First-principles data

Calculations on the (001) facet of caesium ozonide (CsO₃) (No. 14) (7.7 Å slab) with HSE06 (remark: doubtful: the cells may differ in a second way, such as a distortion that only some of them made, so their differences needn't come from the stated change) yield a theoretical E_g of 1.25 eV.
With HSE06, we obtain for lead tin zinc sulfide (PbSn₂ZnS₄) (No. 8) a theoretical largest energy gap near the Fermi level of 1.618 eV and a theoretical electronic gap between occupied and empty levels of 1.618 eV.